Task: estimate the SevenNet-0 (machine-learned potential) result for CCo3Pb (Pm-3m, #221).
Answer: formation enthalpy 0.25 eV per atom